Simulation summary

GAM run on stannite Cu2GeHgS4, Ni atom occupying a Hg lattice site, sublattice concentration 1/4 (remark: doubtful: the moment doesn't fit the electron count, so bands are partly filled on this k-mesh) finished: total magnetization of the cell = 1.779 μB, maximum atom-resolved spin moment = 0.991 μB
SevenNet-0 (machine-learned potential) run on SrSbO2Cl [P21/m] finished: bulk elastic modulus = 33 GPa
OFR2 run on D022 tantalum trialuminide, Sb atom occupying an Al lattice site (site 1 of 2), sublattice concentration 1/27 finished: DOS near E_F (about ±0.4 eV) = 0.264 states/eV per atom
r2SCAN+D3(BJ) run on cadmium hexafluorozirconate [Fm-3m], neutral interstitial F, relative to the pure elements, supercell of 32 atoms finished: defect formation enthalpy ΔH_f = 1.31 eV
HSE12s run on ordered LaP0.8Sb0.2 [C2/m], neutral P monovacancy (site 1 of 2), 30-atom host supercell finished: DOS near E_F (about ±0.4 eV) = 0.252 states/eV per atom
r²SCAN run on LuTaN2O [Fmmm] (remark: doubtful) finished: electron effective mass m* = 0.44 m0
HSE12s run on MgPd4Sn2Sr [R-3m] finished: calculated E_g = 0.00 eV
PBEsol run on Ca2RuSi2 [C2/m], Ga substituting for Si (3-fold site), 1 in 12 finished: substitutional energy = 0.69 eV
PBEsol run on C5Ta2Zr3, (100)-oriented slab, ~14 Å thick ({211} of the parent cubic lattice), outermost Ta replaced by Cr finished: net spin moment = 0.14 μ_B/atom
SevenNet-l3i5 (machine-learned potential) run on Br2Cl2GaOTa [P1] (remark: doubtful: it includes the strain energy of another functional's geometry) finished: formation energy referenced to the C2 phases of TaGaOCl4 and TaGaOBr4 = -2.946 meV atom⁻¹
PBEsol run on FePt5(1 0 1) slab [P4/mmm], 8.0 Å thin film finished: DOS near E_F (about ±0.2 eV) = 1.296 states/eV per atom, spin polarization P close to the Fermi level = 3.26 %, maximum atom-resolved spin moment = 3.108 μB
r2SCAN+rVV10 run on Co5Fe2Si [Pbam], neutral Si antisite on the Fe site, relative to the pure elements, supercell of 32 atoms finished: defect formation enthalpy ΔH_f = -0.69 eV
r2SCAN+rVV10 run on In4AlN5 [R3m], O substituting for N (site 5 of 5), 1 in 15 (remark: doubtful: it includes the strain energy of another functional's geometry) finished: substitutional energy = -2.28 eV
vdW-DF2 run on Ag2In(0 0 1) slab [I41/amd], 12.6 Å thin film finished: DOS near E_F (about ±0.2 eV) = 0.389 states/eV per atom
BEEF-vdW run on Cu8In [I4/mmm], (100) surface, 7.8 Å film (remark: doubtful) finished: DOS near E_F (about ±0.2 eV) = 0.276 states/eV per atom
rVV10 run on HfS2TaTe2 [P3m1], neutral Hf monovacancy, relative to the pure elements, supercell of 24 atoms finished: defect formation enthalpy ΔH_f = 3.63 eV
HSE06 run on L21 AlPd2Ti(1 1 0) slab, 6.6 Å thin film (remark: doubtful: it includes the strain energy of another functional's geometry) finished: surface energy per unit area = 1.54 J m-2
SCAN+rVV10 run on FeNb2V3 [R-3m], Co atom occupying a Fe lattice site, sublattice concentration 1/4 finished: DOS near E_F (about ±0.4 eV) = 1.022 states/eV per atom
HISS run on Ca3PdGa3Ge2 [P-62m], (10-10) surface, 6.0 Å film finished: DOS near E_F (about ±0.2 eV) = 0.561 states/eV per atom
PBEsol run on MgSe3Zn2(1 0 0) slab [I-4m2], 8.1 Å thin film finished: calculated E_g = 2.10 eV
MACE-MPA-0 (machine-learned potential) run on YWN3 [Cmcm], neutral N vacancy (4-fold site), 30-atom cell, from the pure elements finished: defect formation enthalpy ΔH_f = 2.36 eV
r²SCAN run on Cl6CsInMn(11-20) slab [P312], 9.8 Å thin film finished: IP = 6.33 eV
PBEsol run on CuGaHfSc [F-43m] finished: softest optical mode frequency at q = 0 (negative if unstable) = 86.98 1/cm
r2SCAN+rVV10+SOC run on ordered In0.75Al0.25As0.25Sb0.75 [P3m1], Sn atom occupying an Al lattice site, sublattice concentration 1/4 finished: DOS near E_F (about ±0.4 eV) = 0.090 states/eV per atom
r2SCAN+rVV10+SOC run on CaNiO3 [R-3c], Y substituting for Ca, 1 in 8 finished: substitutional energy = -3.96 eV
r²SCAN run on MoPdSe4 [P21/c] (remark: doubtful: the cell and its end members may not have kept one structure) finished: formation energy referenced to the Pa-3 phases of PdSe2 and MoSe2 = -1.131 meV atom⁻¹
HISS+SOC run on Br2HTl, (100)-oriented slab, roughly 7 angstroms thick, using the ordered phase's crystallographic axes, outermost bromine atoms replaced by iodine finished: IP = 6.48 eV
HSE06 run on GeNi3PdSi(11-20) slab [P3m1], 5.9 Å thin film finished: work function Φ = 4.78 eV
optPBE-vdW run on AlAuTa2 [Immm], Li atom occupying an Au lattice site, sublattice concentration 1/9 (remark: doubtful: it includes the strain energy of another functional's geometry) finished: substitutional energy = 1.44 eV
TASK run on Co2Al5 [P63/mmc], Pt substituting for Co (12-fold site), 1 in 8 finished: DOS near E_F (about ±0.4 eV) = 0.234 states/eV per atom
r2SCAN+rVV10 run on TcBr3 [Pmmn], neutral Br vacancy (site 1 of 4), 32-atom cell finished: DOS near E_F (about ±0.4 eV) = 0.855 states/eV per atom
r²SCAN run on Al7AsGaN7 [Pm], neutral Al monovacancy (site 1 of 7), 32-atom host supercell (remark: doubtful: the moment doesn't fit the electron count, so bands are partly filled on this k-mesh) finished: total magnetization of the cell = 1.999 μB, maximum atom-resolved spin moment = 0.428 μB